clean Cu(111) surface, reaction Ru(tmm)(CO)3 → Ru(tmm)(CO)2* + CO* (Ru(tmm)(CO)3 = tricarbonyl(trimethylenemethane)ruthenium) at a full inhibitor layer of trichloro(propyl)silane (bound by Si(nPr)Cl3 → SiC3H7Cl2* + Cl*; 2.0 per nm²), less one molecule per cell,, cell footprint 1.48 nm², gas pressure set to 10 Pa by transition-state theory on r2SCAN+rVV10 (remark: not checked against measurements; a higher saddle may lie on the way; the inhibitors move aside, over an unknown barrier; with estimated vibrations) => log10 of the reverse rate constant in s⁻¹ (250 °C) 6.1
clean W(110) surface, reaction C6H6N* + NH3 → aniline + NH2* at a full inhibitor layer of aniline (bound by aniline → C6H6N* + ½ H2; 2.7 per nm²), cell footprint 1.48 nm², gas pressure set to 10 Pa by transition-state theory on r2SCAN+rVV10 (remark: this method missed its lab check on layers' densities and losses) => log10 of the reverse rate constant in s⁻¹ (250 °C) 13.0, Arrhenius activation energy of desorption of the gaseous product (250 °C) 1.37 eV, log10 of the prefactor of desorption of the gaseous product in s⁻¹ (250 °C) 19.5, log10 of the rate constant of desorption of the gaseous product in s⁻¹ (250 °C) 6.3, log10 of the reaction probability per collision (250 °C) -13.9
bare Mo(110), reaction [C6H13S]* + MoCl5 → Cl* + [C6H13S]MoCl4* at a full inhibitor layer of hexanethiol (bound by HexSH → C6H13S* + ½ H2; 5.9 per nm²), 1.54 nm² cell, gas at 10 Pa by transition-state theory on r2SCAN+rVV10 (remark: not checked against measurements; each molecule is taken to wait as the bound ion; from a constrained structure, not a true saddle; the top may be a constrained point on the way into the layer; with estimated vibrations) => log10 of the reverse rate constant in s⁻¹ (400 °C) -1.4
bare Ru(0001), reaction HfCl4 → HfCl3* + Cl* at a full inhibitor layer of (dimethylamino)dimethyl(octyl)silane (bound by SiMe2(nOct)(NMe2) → SiC12H28N* + ½ H2; 1.9 per nm²), less one molecule per cell,, 1.57 nm² cell, gas at 10 Pa by transition-state theory on rev-vdW-DF2//r2SCAN+rVV10 (remark: not checked against measurements; from a constrained structure, not a true saddle; the inhibitors move aside, over an unknown barrier; the rate leaves out the wait in a deeper state, so may be far too fast; the reference layer relaxed to a lower form; the top may be a constrained point on the way into the layer; with estimated vibrations) => log10 of the reverse rate constant in s⁻¹ (250 °C) -4.3, log10 of the reaction probability per collision (250 °C) -0.1